Calculated properties

Sc on Mg's site next to a vacancy of Mg in MgO [Fm-3m] (charge -1, atom: Sc with 6 O at 2.03 to 2.19 Å, part of the defect) was studied in HSE06 ΔSCF on r²SCAN geometries (remark: such values missed their lab check, which had only other elements), where its Sc 2p BE shift referenced to the scandium-on-magnesium defect with charge +1 equals -0.93 eV.